A (112̄0) slab of wurtzite magnesium oxide (P6₃mc, no. 186) (16.5-Å-thick slab) was studied in LDA (remark: doubtful: it includes the strain energy of another functional's geometry), where its surface formation energy equals 1.73 J/m2. When MgO (Fm-3m) is measured, the mean surface energy is 1 J/m² (298 K, in vacuum or inert gas).
Within rVV10, a (0001) slab of β-silicon nitride (P6₃/m, no. 176) (7.3-Å-thick slab) is found to have an ionization potential of 5.90 eV.
Within GGA-PBEsol, a 2D form of Br₅ClCrV (remark: doubtful) is found to have an electron affinity (EA) of 5.49 eV.
Within r²SCAN, Co₆PdPtSi₈ (R3, no. 146) (remark: doubtful: it includes the strain energy of another functional's geometry) is found to have a ΔE_mix vs. R3 Co₃PdSi₄ and R3 Co₃PtSi₄ of -0.537 meV per atom.
Within GGA-PBEsol, a (001) slab of iron (Fm3̄m, no. 225) (10.3-Å-thick slab) (remark: doubtful) is found to have an average DOS within approximately ±0.2 eV of the Fermi level of 1.931 states/eV per atom.
A (100) slab of matlockite-type BrFSr (P4/nmm, no. 129) (6.3-Å-thick slab) was studied in HSE06@PBE, where its calculated E_g (direct) equals 4.924 eV.
A substitutional C impurity at the Ge site (CGe) (next to 2 Si and 2 Sn) in Ge₃Si₂Sn (Cm, no. 8) ((001)-oriented, in-plane biaxial strain of +2.4%, 1 of 15 sites doped) was studied in PET-OMat-S (machine-learned potential), where its substitutional energy equals 1.79 eV.
A (112̄0) slab of As₂GaIn₂Sb (P3m1, no. 156) (6.5-Å-thick slab) was studied in GGA-PBEsol, where its mean nearest-neighbour (NN) spacing equals 2.580 Å, its film thickness t from the outermost nuclear positions equals 5.245 Å and its min. internuclear distance equals 2.438 Å.